Computed values

Ge2SbScTe5 (P3m1), under biaxial strain of +2.4% in the (0001) plane / rVV10 / energy relative to the unstrained cell: 7.678 meV/atom / mean in-plane stress, positive in tension: 1.756 GPa